DFT results

With HSE06 hybrid DFT, we obtain for a substitutional Fe impurity at the Pt site (Fe_Pt) in HfPtSi [Pnma, orthorhombic] (on 1 of 8 sublattice sites) a substitutional energy of 1.92 eV.